Calculated properties

formula & symmetry & functional & result \\
\hline
Ag2SeO4 & Fddd & r2SCAN+SOC & valence spin splitting 0.00 meV; valence spin splitting coefficient α 0.00 eV Å; conduction spin splitting 0.00 meV; conduction spin splitting coefficient α 0.00 eV Å \\
MgZr3Co4 & R-3m & r2SCAN & colour CIELAB (L*) 76; colour CIELAB (a*) 0.00; colour CIELAB (b*) -2; colour CIELAB (C*) 2 \\
GaC$_{5}$NH$_{5}$I$_{3}$ & P$\bar{1}$ & r2SCAN+rVV10 & distance to the next valence band 0.01 eV \\
Au$_{2}$SbTe & R$\bar{3}$m & r2SCAN & reflectance (450 nm) 70 %; reflectance (550 nm) 70 %; reflectance (633 nm) 76 %; reflectance (650 nm) 77 % \\
K$_{4}$VS$_{4}$ & P4$_{2}$/nmc & r2SCAN+rVV10 & magnetisation 0.045 T \\
BaLaNiS3 & Cmcm & r2SCAN+rVV10 & field gradient Vzz (Ba) 3.34 ×10²¹ V/m²; field gradient's asymmetry (Ba) 0.71; quadrupole coupling size (Ba) 19.0 MHz; highest NQR line (Ba) 10.3 MHz; field gradient Vzz (La) 7.68 ×10²¹ V/m²; field gradient's asymmetry (La) 0.21 \\
Sc$_{5}$Al & Cm & r2SCAN & magnetisation 0.15 T; spin polarisation at Fermi level -4 % \\
LaIrSi & P2$_{1}$/c & r2SCAN & energy of formation -1.0 eV/atom \\